First-principles data

compound & case & functional & remark & Ga character of the CBM [%] & spin splitting at the bottom of the conduction band (E_minority − E_majority) [eV] \\
\hline
3C-SiC:Ga (F-43m, 0.926% of C sites, [Ga] = 4.5×10²⁰ cm⁻³) & neutral dopants on a regular lattice, r2SCAN cell of the dopant-free crystal, SOC off & LAK on r²SCAN geometries & not checked against measurements & 1.1 & 0.005 \\